Simulation summary

DFT-LDA run on Mg3Y3CuSi2 in P-62m, Hf substituting for Y, 1 in 9 finished: D(E) averaged from about 0.4 eV below to about 0.4 eV above E_F = 0.440 states/eV per atom
vdW-DF-cx run on monoclinic ordered CrAl0.5In0.5Se3 in Cm, monoclinic (remark: doubtful: it includes the strain energy of another functional's geometry) finished: E_mix (ref. CrAlSe3 and CrInSe3, both Cmc21) = 9.605 meV atom⁻¹
DFT-LDA run on orthorhombic ordered CrTeBr0.5I0.5 in Pmm2, orthorhombic finished: net magnetization = 1.02 Bohr magnetons per atom
PET-OMAD-S (machine-learned potential) run on trigonal ZrTi5C6 in P-3m1, trigonal, neutral point defect V_Ti (site 3 of 3), 48-atom cell, from the pure elements (remark: doubtful: the cell's symmetry or starting geometry may have kept it from a lower structure) finished: formation energy E_f = 9.16 eV
HSE06 hybrid DFT run on tetragonal PtNi3Al4(100) surface in I4/mmm, tetragonal, 4.1 Å film finished: calculated VBM–CBM gap = 0.00 eV
DFT (PBEsol) run on Zr2O, (010)-oriented film, about 8 Å thick, with Sn for the outermost Zr finished: nearest-neighbor distance averaged over all atoms = 2.256 Å, height difference Δz between the highest and lowest atoms = 7.592 Å, nearest-neighbour distance from a substitution site to the rest of the slab = 2.703 Å
DFT (PBEsol) run on cubic Co6BSn2 in Fm-3m, cubic finished: enthalpy of formation = -0.12 eV per atom
HSE06 hybrid DFT run on trigonal LaIrRhO6 in P312, trigonal (remark: not the ground state) finished: net magnetization = 0.33 Bohr magnetons per atom
r²SCAN+SOC run on half-Heusler ScNiBi(110) surface in F-43m, cubic, 10.9 Å film (remark: doubtful: it includes the strain energy of another functional's geometry) finished: E_surf = 1.27 J m⁻²
HSE06 hybrid DFT run on monoclinic ordered Cd0.6Zn0.4S(100) surface in C2, monoclinic, 13.4 Å film finished: calculated VBM–CBM gap = 2.10 eV
HSE06 hybrid DFT run on orthorhombic Sr2GeO4 in Fddd, orthorhombic, point defect Ga_Ge, 1 in 4 finished: calculated largest spacing between adjacent energy levels near the Fermi level = 4.171 eV, calculated E_gap (HOMO-LUMO) = 0.315 eV, total spin moment m_s of the cell = 1 μ_B, largest atomic spin magnetic moment = 0.225 μ_B
MACE-MPA-0 (machine-learned potential) run on Ir4SnPb3 in Imm2 finished: Hill shear modulus = 51.61 GPa, Young's modulus E in the Hill approximation = 138.3 GPa, highest zone-center phonon frequency of the computed cell = 164.4 1/cm, E_mix (ref. IrSn and IrPb, both P63/mmc) = 4.155 meV atom⁻¹, Poisson's ratio (Voigt–Reuss–Hill average) = 0.340, longitudinal wave speed c_L in a polycrystal = 3.801 km/s